First-principles data

| formula | theory | remark | result |
|---|---|---|---|
| TiAl3(112) (I4/mmm) on Bi2O2Se(112) (I4/mmm) | r2SCAN+rVV10 | - | shortest film–substrate distance 1.84 Å; interface dipole 0.432 eV |
| Dy2O3(110) (Ia-3) on Si(110) (Fd-3m) | r2SCAN+rVV10 | - | work of separation (WoS) 2.07 J/m2; shortest film–substrate distance 1.71 Å; interface dipole -3.35 eV |
| SrMoO4(101) (I4_1/a) on top of Al2O3(01-12) (R-3c) | r2SCAN+rVV10 with HSE06 band edges | - | valence-band edge of SrMoO4 above that of Al2O3 -0.644 eV; conduction-band edge of SrMoO4 above that of Al2O3 -3.66 eV |
| TiN(100) (Fm-3m) contact to VS4(010) (C2/c) | r2SCAN+rVV10 with HSE06 band edges | this method failed a lab check: a barrier's change between two metals on one substrate | n-type barrier height 0.186 eV; p-type barrier height 1.37 eV |